{"compound": "isolated neutral Al–Kr atom pair", "system": "lowest potential curve found, separated-atom asymptote set to zero", "method": "scalar-relativistic LDA", "remark": "not checked against measurements", "interaction energy at a separation of 1.8 Å [eV]": 4.999, "interaction energy at a separation of 2 Å [eV]": 2.383, "interaction energy at a separation of 2.2 Å [eV]": 1.097, "interaction energy at a separation of 2.4 Å [eV]": 0.447, "interaction energy at a separation of 2.6 Å [eV]": 0.120, "interaction energy at a separation of 2.8 Å [eV]": -0.037}
{"compound": "an isolated pair of neutral Cl and K atoms", "system": "lowest electronic state found, relative to the separate atoms", "method": "scalar-relativistic ωB97M-V", "remark": "not checked against measurements", "interaction energy at a separation of 0.45 Å [eV]": 1020.0, "interaction energy at a separation of 0.5 Å [eV]": 770.6, "interaction energy at a separation of 0.6 Å [eV]": 473.3, "interaction energy at a separation of 0.7 Å [eV]": 313.2, "interaction energy at a separation of 0.8 Å [eV]": 208.0, "interaction energy at a separation of 0.9 Å [eV]": 135.3}
{"compound": "isolated neutral As–Rb atom pair", "system": "lowest potential curve found, separated-atom asymptote set to zero", "method": "scalar-relativistic MP2", "remark": "not checked against measurements", "interaction energy at a separation of 2.6 Å [eV]": -0.158, "interaction energy at a separation of 2.8 Å [eV]": -0.544}
{"compound": "isolated neutral Cd–Sn atom pair", "system": "lowest potential curve found, separated-atom asymptote set to zero", "method": "scalar-relativistic r²SCAN", "remark": "not checked against measurements", "interaction energy at a separation of 0.35 Å [eV]": 9056.8, "interaction energy at a separation of 0.4 Å [eV]": 6272.4, "interaction energy at a separation of 0.45 Å [eV]": 4549.7, "interaction energy at a separation of 0.5 Å [eV]": 3392.0, "interaction energy at a separation of 0.6 Å [eV]": 1932.1, "interaction energy at a separation of 0.7 Å [eV]": 1113.3}
{"compound": "an isolated pair of neutral K and Au atoms", "system": "lowest electronic state found, relative to the separate atoms", "method": "scalar-relativistic r²SCAN", "remark": "not checked against measurements", "interaction energy at a separation of 1.3 Å [eV]": 42.15, "interaction energy at a separation of 1.4 Å [eV]": 27.33, "interaction energy at a separation of 1.5 Å [eV]": 17.55, "interaction energy at a separation of 1.6 Å [eV]": 11.06, "interaction energy at a separation of 1.8 Å [eV]": 3.786, "interaction energy at a separation of 2 Å [eV]": 0.334}
{"compound": "isolated neutral Ga–Pt atom pair", "system": "lowest potential curve found, separated-atom asymptote set to zero", "method": "scalar-relativistic CCSD(T)", "remark": "not checked against measurements; lacks spin-orbit coupling, which matters here", "interaction energy at a separation of 1.6 Å [eV]": 7.222, "interaction energy at a separation of 1.8 Å [eV]": -0.283, "interaction energy at a separation of 2 Å [eV]": -2.968}
{"compound": "an isolated pair of neutral Ga and Pd atoms", "system": "lowest electronic state found, relative to the separate atoms", "method": "scalar-relativistic ωB97M-V", "remark": "not checked against measurements", "interaction energy at a separation of 1.3 Å [eV]": 37.46, "interaction energy at a separation of 1.4 Å [eV]": 22.51, "interaction energy at a separation of 1.5 Å [eV]": 13.07, "interaction energy at a separation of 1.6 Å [eV]": 7.097, "interaction energy at a separation of 1.8 Å [eV]": 0.957, "interaction energy at a separation of 2 Å [eV]": -1.335}
{"compound": "isolated neutral Ru–Lu atom pair", "system": "lowest potential curve found, separated-atom asymptote set to zero", "method": "scalar-relativistic LDA", "remark": "not checked against measurements", "interaction energy at a separation of 1.4 Å [eV]": 20.12, "interaction energy at a separation of 1.5 Å [eV]": 8.877, "interaction energy at a separation of 1.6 Å [eV]": 2.168, "interaction energy at a separation of 1.8 Å [eV]": -3.696, "interaction energy at a separation of 2 Å [eV]": -5.464}
{"compound": "isolated neutral Fe–Rb atom pair", "system": "lowest potential curve found, separated-atom asymptote set to zero", "method": "scalar-relativistic r²SCAN", "remark": "not checked against measurements", "interaction energy at a separation of 0.6 Å [eV]": 883.9, "interaction energy at a separation of 0.7 Å [eV]": 519.5, "interaction energy at a separation of 0.8 Å [eV]": 302.9, "interaction energy at a separation of 0.9 Å [eV]": 179.1, "interaction energy at a separation of 1 Å [eV]": 110.8, "interaction energy at a separation of 1.1 Å [eV]": 69.79}
{"compound": "isolated neutral Pt–Hg atom pair", "system": "lowest potential curve found, separated-atom asymptote set to zero", "method": "scalar-relativistic LDA", "remark": "not checked against measurements", "interaction energy at a separation of 0.45 Å [eV]": 8132.1, "interaction energy at a separation of 0.5 Å [eV]": 5637.2, "interaction energy at a separation of 0.6 Å [eV]": 2925.3, "interaction energy at a separation of 0.7 Å [eV]": 1635.1, "interaction energy at a separation of 0.8 Å [eV]": 953.3, "interaction energy at a separation of 0.9 Å [eV]": 574.6}
{"compound": "isolated neutral Rh–W atom pair", "system": "lowest potential curve found, separated-atom asymptote set to zero", "method": "scalar-relativistic LDA", "remark": "not checked against measurements", "interaction energy at a separation of 0.4 Å [eV]": 7510.3, "interaction energy at a separation of 0.45 Å [eV]": 5205.8, "interaction energy at a separation of 0.5 Å [eV]": 3663.7, "interaction energy at a separation of 0.6 Å [eV]": 1957.0, "interaction energy at a separation of 0.7 Å [eV]": 1113.0, "interaction energy at a separation of 0.8 Å [eV]": 644.2}
{"compound": "isolated neutral Na–Ba atom pair", "system": "lowest potential curve found, separated-atom asymptote set to zero", "method": "scalar-relativistic CCSD(T)", "remark": "not checked against measurements", "interaction energy at a separation of 0.5 Å [eV]": 1157.8, "interaction energy at a separation of 0.6 Å [eV]": 687.5, "interaction energy at a separation of 0.7 Å [eV]": 423.0, "interaction energy at a separation of 0.8 Å [eV]": 261.3, "interaction energy at a separation of 0.9 Å [eV]": 165.8, "interaction energy at a separation of 1 Å [eV]": 109.8}
{"compound": "isolated neutral O–Mg atom pair", "system": "lowest potential curve found, separated-atom asymptote set to zero", "method": "scalar-relativistic PBE0", "remark": "not checked against measurements", "interaction energy at a separation of 1.3 Å [eV]": 2.868, "interaction energy at a separation of 1.4 Å [eV]": 0.226, "interaction energy at a separation of 1.5 Å [eV]": -1.259}
{"compound": "an isolated pair of neutral Li and Au atoms", "system": "lowest electronic state found, relative to the separate atoms", "method": "scalar-relativistic r²SCAN", "remark": "not checked against measurements", "interaction energy at a separation of 0.125 Å [eV]": 9760.6, "interaction energy at a separation of 0.15 Å [eV]": 6928.3, "interaction energy at a separation of 0.2 Å [eV]": 3831.4, "interaction energy at a separation of 0.25 Å [eV]": 2349.8, "interaction energy at a separation of 0.3 Å [eV]": 1548.1, "interaction energy at a separation of 0.35 Å [eV]": 1061.5}
{"compound": "an isolated pair of neutral Ru and Cd atoms", "system": "lowest electronic state found, relative to the separate atoms", "method": "scalar-relativistic MP2", "remark": "not checked against measurements", "interaction energy at a separation of 1.5 Å [eV]": 26.39, "interaction energy at a separation of 1.6 Å [eV]": 17.46, "interaction energy at a separation of 1.8 Å [eV]": 6.808, "interaction energy at a separation of 2 Å [eV]": 2.113, "interaction energy at a separation of 2.2 Å [eV]": 0.257, "interaction energy at a separation of 2.4 Å [eV]": -0.297}
{"compound": "isolated neutral P–Rb atom pair", "system": "lowest potential curve found, separated-atom asymptote set to zero", "method": "scalar-relativistic r²SCAN", "remark": "not checked against measurements", "interaction energy at a separation of 0.2 Å [eV]": 10360.8, "interaction energy at a separation of 0.25 Å [eV]": 6381.6, "interaction energy at a separation of 0.3 Å [eV]": 4152.4, "interaction energy at a separation of 0.35 Å [eV]": 2850.1, "interaction energy at a separation of 0.4 Å [eV]": 2049.6, "interaction energy at a separation of 0.45 Å [eV]": 1519.7}
{"compound": "an isolated pair of neutral In and Re atoms", "system": "lowest electronic state found, relative to the separate atoms", "method": "scalar-relativistic r²SCAN", "remark": "not checked against measurements; lacks spin-orbit coupling, which matters here", "interaction energy at a separation of 1.8 Å [eV]": 8.616, "interaction energy at a separation of 2 Å [eV]": 2.439, "interaction energy at a separation of 2.2 Å [eV]": -0.099, "interaction energy at a separation of 2.4 Å [eV]": -0.998}
{"compound": "isolated neutral F–Sb atom pair", "system": "lowest potential curve found, separated-atom asymptote set to zero", "method": "scalar-relativistic CCSD(T)", "remark": "not checked against measurements", "interaction energy at a separation of 0.2 Å [eV]": 8435.9, "interaction energy at a separation of 0.25 Å [eV]": 5192.9, "interaction energy at a separation of 0.3 Å [eV]": 3417.0, "interaction energy at a separation of 0.35 Å [eV]": 2381.1, "interaction energy at a separation of 0.4 Å [eV]": 1716.3, "interaction energy at a separation of 0.45 Å [eV]": 1249.5}
{"compound": "isolated neutral Zn–Nb atom pair", "system": "lowest potential curve found, separated-atom asymptote set to zero", "method": "scalar-relativistic ωB97M-V", "remark": "not checked against measurements", "interaction energy at a separation of 2.2 Å [eV]": 0.520, "interaction energy at a separation of 2.4 Å [eV]": -0.051, "interaction energy at a separation of 2.6 Å [eV]": -0.295}
{"compound": "isolated neutral Cu–Os atom pair", "system": "lowest potential curve found, separated-atom asymptote set to zero", "method": "scalar-relativistic LDA", "remark": "not checked against measurements; lacks spin-orbit coupling, which matters here", "interaction energy at a separation of 1 Å [eV]": 148.7, "interaction energy at a separation of 1.1 Å [eV]": 89.84, "interaction energy at a separation of 1.2 Å [eV]": 54.29, "interaction energy at a separation of 1.3 Å [eV]": 32.67, "interaction energy at a separation of 1.4 Å [eV]": 19.42, "interaction energy at a separation of 1.5 Å [eV]": 11.25}
{"compound": "isolated neutral C–Mo atom pair", "system": "lowest potential curve found, separated-atom asymptote set to zero", "method": "scalar-relativistic CCSD(T)", "remark": "not checked against measurements", "interaction energy at a separation of 1.5 Å [eV]": -3.903}
{"compound": "isolated neutral In–I atom pair", "system": "lowest potential curve found, separated-atom asymptote set to zero", "method": "scalar-relativistic Hartree-Fock", "remark": "not checked against measurements", "interaction energy at a separation of 1.4 Å [eV]": 57.16, "interaction energy at a separation of 1.5 Å [eV]": 38.70, "interaction energy at a separation of 1.6 Å [eV]": 26.12, "interaction energy at a separation of 1.8 Å [eV]": 11.20, "interaction energy at a separation of 2 Å [eV]": 3.729, "interaction energy at a separation of 2.2 Å [eV]": 0.025}
{"compound": "an isolated pair of neutral Mg and Ba atoms", "system": "lowest electronic state found, relative to the separate atoms", "method": "scalar-relativistic LDA", "remark": "not checked against measurements", "interaction energy at a separation of 3 Å [eV]": 0.390, "interaction energy at a separation of 3.25 Å [eV]": 0.071, "interaction energy at a separation of 3.5 Å [eV]": -0.144}
{"compound": "isolated neutral Ca–Pd atom pair", "system": "lowest potential curve found, separated-atom asymptote set to zero", "method": "scalar-relativistic r²SCAN", "remark": "not checked against measurements", "interaction energy at a separation of 0.25 Å [eV]": 9571.4, "interaction energy at a separation of 0.3 Å [eV]": 6387.1, "interaction energy at a separation of 0.35 Å [eV]": 4310.6, "interaction energy at a separation of 0.4 Å [eV]": 3008.1, "interaction energy at a separation of 0.45 Å [eV]": 2169.7, "interaction energy at a separation of 0.5 Å [eV]": 1604.7}
{"compound": "isolated neutral Ge–Rb atom pair", "system": "lowest potential curve found, separated-atom asymptote set to zero", "method": "scalar-relativistic r²SCAN", "remark": "not checked against measurements", "interaction energy at a separation of 2.2 Å [eV]": 1.358, "interaction energy at a separation of 2.4 Å [eV]": -0.139, "interaction energy at a separation of 2.6 Å [eV]": -1.000}
{"compound": "isolated neutral I–Cs atom pair", "system": "lowest potential curve found, separated-atom asymptote set to zero", "method": "scalar-relativistic PBE0", "remark": "not checked against measurements", "interaction energy at a separation of 0.8 Å [eV]": 815.3, "interaction energy at a separation of 0.9 Å [eV]": 528.7, "interaction energy at a separation of 1 Å [eV]": 349.4, "interaction energy at a separation of 1.1 Å [eV]": 238.1, "interaction energy at a separation of 1.2 Å [eV]": 166.7, "interaction energy at a separation of 1.3 Å [eV]": 118.8}
{"compound": "isolated neutral Na–Xe atom pair", "system": "lowest potential curve found, separated-atom asymptote set to zero", "method": "scalar-relativistic MP2", "remark": "not checked against measurements", "interaction energy at a separation of 2 Å [eV]": 4.080, "interaction energy at a separation of 2.2 Å [eV]": 2.138, "interaction energy at a separation of 2.4 Å [eV]": 1.141, "interaction energy at a separation of 2.6 Å [eV]": 0.632, "interaction energy at a separation of 2.8 Å [eV]": 0.368, "interaction energy at a separation of 3 Å [eV]": 0.226}
{"compound": "isolated neutral Na–V atom pair", "system": "lowest potential curve found, separated-atom asymptote set to zero", "method": "scalar-relativistic r²SCAN", "remark": "not checked against measurements; r2SCAN's free V atom has a configuration that isn't the lowest in CCSD(T)", "interaction energy at a separation of 0.7 Å [eV]": 191.0, "interaction energy at a separation of 0.8 Å [eV]": 126.6, "interaction energy at a separation of 0.9 Å [eV]": 86.65, "interaction energy at a separation of 1 Å [eV]": 57.33, "interaction energy at a separation of 1.1 Å [eV]": 37.16, "interaction energy at a separation of 1.2 Å [eV]": 23.91}
{"compound": "an isolated pair of neutral Mn and Te atoms", "system": "lowest electronic state found, relative to the separate atoms", "method": "scalar-relativistic r²SCAN", "remark": "not checked against measurements", "interaction energy at a separation of 2.2 Å [eV]": -2.411}
{"compound": "isolated neutral Mg–Tl atom pair", "system": "lowest potential curve found, separated-atom asymptote set to zero", "method": "scalar-relativistic PBE0", "remark": "not checked against measurements", "interaction energy at a separation of 0.25 Å [eV]": 9194.3, "interaction energy at a separation of 0.3 Å [eV]": 5907.1, "interaction energy at a separation of 0.35 Å [eV]": 3990.0, "interaction energy at a separation of 0.4 Å [eV]": 2794.6, "interaction energy at a separation of 0.45 Å [eV]": 2002.0, "interaction energy at a separation of 0.5 Å [eV]": 1457.3}
{"compound": "isolated neutral P–Os atom pair", "system": "lowest potential curve found, separated-atom asymptote set to zero", "method": "scalar-relativistic Hartree-Fock", "remark": "not checked against measurements", "interaction energy at a separation of 0.25 Å [eV]": 10555.0, "interaction energy at a separation of 0.3 Å [eV]": 6737.7, "interaction energy at a separation of 0.35 Å [eV]": 4518.3, "interaction energy at a separation of 0.4 Å [eV]": 3140.2, "interaction energy at a separation of 0.45 Å [eV]": 2224.2, "interaction energy at a separation of 0.5 Å [eV]": 1601.1}
{"compound": "isolated neutral Sr–La atom pair", "system": "lowest potential curve found, separated-atom asymptote set to zero", "method": "scalar-relativistic MP2", "remark": "not checked against measurements; less sure, as one determinant describes the pair poorly", "interaction energy at a separation of 0.5 Å [eV]": 3004.9, "interaction energy at a separation of 2.4 Å [eV]": 2.060, "interaction energy at a separation of 2.6 Å [eV]": 1.456, "interaction energy at a separation of 2.8 Å [eV]": 0.898, "interaction energy at a separation of 3 Å [eV]": 0.534}